HSE06 predicts that MgAu6Ag in P-6m2 has a N(E) within ~0.4 eV of E$_{F}$ of 0.250 states/eV per atom.
HSE06 predicts that a neutral Mo-on-Ti antisite ($\mathrm{Mo_{Ti}}$) in TiMoSi in Pnma (24-atom cell, from the pure elements) (remark: doubtful: it includes the strain energy of another functional's geometry) has a defect formation energy of 1.54 eV.
PBEsol gives Cs2HfBrCl4I in I4mm a direction-averaged optical dielectric constant of 3.286, a zero-frequency electronic refractive index (directional average) of 1.813 and an optical anisotropy Δn (n$_{e}$ − n$_{o}$) of 0.057.
HSE06 predicts that Mo on the Zr site ($\mathrm{Mo_{Zr}}$) in Zr$_{2}$Rh$_{2}$Au in P4/mbm (1 in 12) has a N(E) within ~0.4 eV of E$_{F}$ of 0.490 states/eV per atom.